Calculated properties

Task: estimate the LAK on r²SCAN geometries result for an In atom (bonded to 5 O; to 6 O without the defect; 2.64 Å from the defect) at an O vacancy (charge 0; the missing O was bonded to 2 In, 1 Ga and 1 Zn; nearest metals Ga at 2.0 Å, Zn at 2.5 Å, In at 2.6 Å, In at 2.9 Å and Zn at 3.3 Å) in low-density non-crystalline InGaZnO4 (mass density 4.75 g/cm³) (remark: such values missed their lab check, which had only other elements; a learned potential made the glass).
Answer: quadrupole coupling C_Q of ¹¹⁵In 264 MHz